Simulation summary

crystal & symmetry & experimental value & method & result \\
\hline
CoNi₂Fe₂ & I4/mmm & - & GGA-PBE & theoretical density 8.397 g/cm³; average nearest-neighbor distance 2.433 angstrom; lattice parameter along the a axis 2.912 angstrom; lattice parameter c 13.43 angstrom; Fe-site bond length averaged over the 8 nearest neighbours 2.453 angstrom \\
CsCNTe & Pnma & - & GGA-PBEsol & theoretical density 3.968 g/cm³; average nearest-neighbor distance 1.888 angstrom; lattice parameter along the a axis 8.370 angstrom; b-axis lattice constant 6.584 angstrom; lattice parameter c 8.704 angstrom; mean distance between the Te site and its first-shell neighbors 2.016 angstrom \\
B2 MgLi & - & - & GGA-PBEsol & theoretical density 1.303 g/cm³; average nearest-neighbor distance 2.957 angstrom; lattice parameter along the a axis 3.415 angstrom; Li-site bond length averaged over the 8 nearest neighbours 2.957 angstrom \\
ScAlAs₂ & Pnma & - & GGA-PBEsol & theoretical density 4.809 g/cm³; average nearest-neighbor distance 2.599 angstrom; lattice parameter along the a axis 5.467 angstrom; b-axis lattice constant 5.318 angstrom; lattice parameter c 10.54 angstrom; d_min(Al–any atom) 2.570 angstrom \\
Ga₂GeSiO₇ & Cm & - & GGA-PBEsol & theoretical density 4.817 g/cm³; average nearest-neighbor distance 1.722 angstrom; lattice parameter along the a axis 6.397 angstrom; b-axis lattice constant 8.081 angstrom; lattice parameter c 4.936 angstrom; angle between the a and c axes of the conventional cell 107.9 degrees \\
LaLuSc2O6 & I-42m & - & GGA-PBE & theoretical density 6.463 g/cm³; average nearest-neighbor distance 2.132 angstrom; lattice parameter along the a axis 5.652 angstrom; lattice parameter c 8.040 angstrom; Lu-site bond length averaged over the 4 nearest neighbours 2.270 angstrom \\
SrMn₂Si₂ & P4mm & - & GGA-PBE & theoretical density 3.683 g/cm³; average nearest-neighbor distance 2.496 angstrom; lattice parameter along the a axis 4.035 angstrom; lattice parameter c 7.027 angstrom; Mn-site bond length averaged over the 4 nearest neighbours 2.351 angstrom \\
CaPbSn₂O₆ & Pmm2 & - & GGA-PBE & theoretical density 6.938 g/cm³; average nearest-neighbor distance 2.133 angstrom; lattice parameter along the a axis 4.073 angstrom; b-axis lattice constant 8.174 angstrom; Ca-site bond length averaged over the 12 nearest neighbours 2.894 angstrom \\
In2SbAs & P-4m2 & - & DFT-LDA & theoretical density 5.801 g/cm³; average nearest-neighbor distance 2.696 angstrom; lattice parameter along the a axis 4.429 angstrom; lattice parameter c 18.66 angstrom; In-site bond length averaged over the 4 nearest neighbours 2.708 angstrom \\
FeCoCdPb & P4mm & - & GGA-PBEsol & theoretical density 11.16 g/cm³; average nearest-neighbor distance 2.729 angstrom; lattice parameter along the a axis 3.177 angstrom; lattice parameter c 6.405 angstrom; Co-site bond length averaged over the 14 nearest neighbours 2.922 angstrom \\
Hg₄SSeTe₂ & Amm2 & - & GGA-PBEsol & theoretical density 7.866 g/cm³; average nearest-neighbor distance 2.650 angstrom; lattice parameter along the a axis 8.864 angstrom; b-axis lattice constant 8.891 angstrom; lattice parameter c 12.52 angstrom; Hg-site bond length averaged over the 4 nearest neighbours 2.721 angstrom \\
GaP & - & density = 4.1297 g/cm³ (single crystal, 300 K), a = 5.45 Å (zincblende, table headed low temperature) & GGA-PBEsol & theoretical density 4.165 g/cm³; average nearest-neighbor distance 2.354 angstrom; lattice parameter along the a axis 5.435 angstrom; P-site bond length averaged over the 4 nearest neighbours 2.354 angstrom \\